α-cristobalite SiO₂(101) with a single-silanol density of 4.9 nm⁻², band of the rock of CH3 bonded to N (mixed with the antisymmetric N-C stretch of CH3 bonded to N; the 3rd highest in wavenumber of 3 such; 6 modes per cell) at the reacting site after the step La-O-H* + Hf(NMe2)4 → La-O-Hf(NMe2)3* + HNMe2 (earlier: LaCp3 binds at O-H and loses Cp as CpH, then H2O replaces the grafted group's Cp with OH, releasing CpH (twice)), 1.6 nm² per periodic cell / r²SCAN+rVV10 (remark: such values missed their lab check in r2SCAN+rVV10; other bonds also changed, which the equation doesn't show; the product may have lower forms) / harmonic wavenumber (intensity-weighted mean): 1080 cm-1 / harmonic wavenumber with D in place of H: 833 cm-1